Simulation summary

An O atom (bonded to 1 In, 1 Ga and 2 Zn; 2.84 Å from the defect) at an O vacancy holding one H (charge +1; as H on metal; the missing O was bonded to 3 In and 1 Zn; nearest metals In at 2.1 Å, In at 2.1 Å, In at 2.5 Å, Zn at 2.7 Å and Ga at 3.1 Å) in amorphous InGaZnO4 (cooled at 3 K/ps) was studied in r²SCAN (remark: not checked against measurements; a learned potential made the glass; without the cell's charged background, about 0.2 eV higher per unit of positive charge; with the core hole its sign may differ), where its initial-state oxygen 1s core-electron binding energy minus its mean value in the film without defects equals 0.76 eV and its initial-state contribution to the O 1s binding energy shift, referenced to the same atom with no defect present equals 0.31 eV.